transition-state theory on PBEsol with r2SCAN+rVV10's prefactor run on lone W adatom at a square-microfaceted A step on Ir(111) (remark: the same calculation in r2SCAN+rVV10 missed its lab check on barriers) finished: single-path rate of terrace migration by hopping at 25 °C = 15 s⁻¹, single-path rate of terrace migration by hopping at 100 °C = 2800 s⁻¹, single-path rate of terrace migration by hopping at 250 °C = 1.1e+06 s⁻¹, single-path rate of terrace migration by hopping at 400 °C = 3e+07 s⁻¹
transition-state theory on RPBE with PBEsol's prefactor run on a single Nb adatom at a close-packed step of Nb(110) (remark: the same calculation in r2SCAN+rVV10 missed its lab check on barriers; the slab's magnetism may be an artefact) finished: single-path rate of terrace migration by hopping at 25 °C = 1.2e+08 s⁻¹, single-path rate of terrace migration by hopping at 100 °C = 8.1e+08 s⁻¹, single-path rate of terrace migration by hopping at 250 °C = 7e+09 s⁻¹, single-path rate of terrace migration by hopping at 400 °C = 2.3e+10 s⁻¹
transition-state theory on r2SCAN+rVV10 with PBEsol's prefactor run on a single Ag adatom at an A step (with a square microfacet) of Ti(0001) (remark: this method missed its lab check on barriers; only a scale, as the barrier is under 3 kT) finished: single-path rate of terrace migration by hopping at 25 °C = 4.7e+11 s⁻¹, single-path rate of terrace migration by hopping at 100 °C = 6e+11 s⁻¹, single-path rate of terrace migration by hopping at 250 °C = 7.8e+11 s⁻¹, single-path rate of terrace migration by hopping at 400 °C = 9.1e+11 s⁻¹
transition-state theory on r2SCAN+rVV10 run on single Nb adatom at a close-packed step of W(110) (remark: this method missed its lab check on barriers; the slab's magnetism may be an artefact) finished: single-path rate of terrace migration by hopping at 25 °C = 14 s⁻¹, single-path rate of terrace migration by hopping at 100 °C = 2300 s⁻¹, single-path rate of terrace migration by hopping at 250 °C = 820000 s⁻¹, single-path rate of terrace migration by hopping at 400 °C = 2.1e+07 s⁻¹
transition-state theory on RPBE with r2SCAN+rVV10's prefactor run on lone Bi adatom at a square-microfaceted A step on Al(111) (remark: the same calculation in r2SCAN+rVV10 missed its lab check on barriers) finished: single-path rate of terrace migration by hopping at 25 °C = 1.7e+09 s⁻¹, single-path rate of terrace migration by hopping at 100 °C = 6.5e+09 s⁻¹, single-path rate of terrace migration by hopping at 250 °C = 3e+10 s⁻¹
transition-state theory on PBEsol run on one Fe adatom at the triangular-microfaceted B step of the Pd(111) surface (remark: the same calculation in r2SCAN+rVV10 missed its lab check on barriers; the adatom is metastable, as it's lower once it enters or rearranges the surface; only a scale, as the barrier is under 3 kT) finished: single-path rate of terrace migration by hopping at 400 °C = 2.4e+11 s⁻¹